First-principles data

Crystal	Symmetry	Functional	Result
Sr₂Ag₁₂In₅	R-3m, no. 166	r2SCAN	mean Sr Bader volume 20.1 Å³; mean Ag Bader volume 21.6 Å³; mean In Bader volume 21.4 Å³
LiUGeO₅	C2/c, no. 15	r2SCAN+U	mean Li Bader volume 3.9 Å³; mean U Bader volume 15.6 Å³; mean Ge Bader volume 7.7 Å³; mean O Bader volume 16.7 Å³